Computed values

compound; space group; case; method; density of states at the Fermi level [states/(eV atom)]
HfAl; Cmcm; randomly placed Al vacancies, 6.2 per 100 lattice sites, or 12% of the Al sites; DFT (PBEsol); 0.71